## amorphous AlN network, reaction Al-N + NH3 → Al-NH2 + H-N of one molecule with one Al-N bond, one scissile bond of 1.86 Å picked for a low-energy TS, attacked Al centre bearing 4 N, departing N bearing 4 Al at 86°, 107° and 162° to the scissile bond
rev-vdW-DF2 on r²SCAN+rVV10 geometries results
remark: the same calculation in r2SCAN+rVV10 missed its lab check on reaction energies; a learned potential made the glass; other bonds change too; the search is unsure in glasses with a metal; the attacked bond doesn't fully break
overall reaction energy from the free gas molecule and guest-free glass to the product (negative if downhill): -0.19 eV

## reaction Ni(dmap)2* + H* → Ni(dmap)* + Hdmap* on Ni/Si-terminated NiSi(111), Hdmap: 1-dimethylamino-2-propanol, dmap: 1-dimethylamino-2-propoxide
RPBE//rev-vdW-DF2 results
remark: this method puts whole depositions too far uphill
ΔE of reaction with adsorbates at infinite separation: -2.15 eV

## elementary step TiH(NH2)F* → TiH(NH2)* + F* at the N/Ti-terminated (100) surface of TiN
r²SCAN+rVV10//rev-vdW-DF2 results
remark: this method puts whole depositions too far uphill
ΔE of reaction with adsorbates at infinite separation: 0.98 eV

## OH-terminated amorphous Ta2O5 (4.7 OH nm⁻²), reaction O-H* + Ru(EtCp)2 → O-Ru(EtCp)* + EtCpH (Ru(EtCp)2 = bis(ethylcyclopentadienyl)ruthenium) at a full inhibitor layer of butylphosphonic acid (bound by BuPO3H2 + OH* → PC4H10O3* + H2O; 4.7 per nm²), less one molecule per cell,, 1.27 nm² of surface per supercell
ωB97M-V//r²SCAN+rVV10 results
remark: not checked against measurements; one patch of a glass that a learned potential made; the reference layer relaxed to a lower form; the separated products may be too high; the slab has a lower form
overall reaction energy, separated reactants to separated products: 1.77 eV

## the reaction CFO* → CF* + O* on Ru(0001)
optB88-vdW//rev-vdW-DF2 results
remark: not checked against measurements
ΔE of reaction with adsorbates at infinite separation: -0.92 eV

## OH-terminated amorphous SiO2 (4.1 OH nm⁻²), reaction [C4H12NSi]* + Mo(C6H6)2 → [C4H12NSi]Mo(C6H6)* + C6H6 at a full inhibitor layer of bis(dimethylamino)dimethylsilane (bound by SiMe2(NMe2)2 + H* → SiC4H12N* + C2H7N; 2.1 per nm²), 1.45 nm² of surface per supercell
ωB97M-V//r²SCAN+rVV10 results
remark: not checked against measurements; a structure isn't fully relaxed; one patch of a glass that a learned potential made; the slab has a lower form
overall reaction energy, separated reactants to separated products: 1.86 eV

## formation of C* and CCCCC* from open-chain C6* on the Si-terminated TaSi2(10-12) slab, chain-C6: a chain of bare carbon atoms
r²SCAN+rVV10//rev-vdW-DF2 results
remark: not checked against measurements; the surface itself rearranges
ΔE of reaction with adsorbates at infinite separation: 0.93 eV

## SiC_ad → Cad + Si_ad on Al/Sc-terminated Al3Sc(111)
rev-vdW-DF2 results
remark: not checked against measurements; an adsorbed atom has sunk below the surface
ΔE of reaction with adsorbates at infinite separation: -0.88 eV

## clean TiSi2(001) with the C54 structure, reaction Hf(NMe2)4 → Hf(NMe2)3* + NMe2* (Hf(NMe2)4 = tetrakis(dimethylamido)hafnium), 1.57 nm² of surface per supercell
r²SCAN+rVV10 results
remark: not checked against measurements; the slab has a lower form
ΔEr for forming the adsorbed products from the non-interacting reactants, with the surface annealed: -3.54 eV

## amorphous Si3N4 network, reaction Si-N + H2 → Si-H + H-N of one molecule with one Si-N bond, attack on Si bonded to 4 N, cleaving one typical 1.75 Å bond to N that links 3 Si, at 113° and 123° to that bond
r²SCAN on r²SCAN+rVV10 geometries results
remark: the same calculation in r2SCAN+rVV10 missed its lab check on reaction energies; a learned potential made the glass; the attacked bond doesn't fully break
overall reaction energy from the free gas molecule and guest-free glass to the product (negative if downhill): 1.22 eV

## CH3C(a) → CH2C(a) + H(a) on the Al-terminated (001) face of θ-CuAl2
optB88-vdW//rev-vdW-DF2 results
remark: not checked against measurements
ΔE of reaction with adsorbates at infinite separation: 0.67 eV

## dissociation of adsorbed cyclo[CH(CH3)CH2CH2CH2CH2CH2] into cyclo[C(CH3)CH2CH2CH2CH2CH2]* and H* on Mo(110)
optB88-vdW//rev-vdW-DF2 results
remark: not checked against measurements
ΔE of reaction with adsorbates at infinite separation: 0.12 eV